Within DFT-r2SCAN, Si: the Si(001) surface with 1 N, 2 O and 2 H added, structure b22044 is found to have an E − E_initial of -1.19 eV.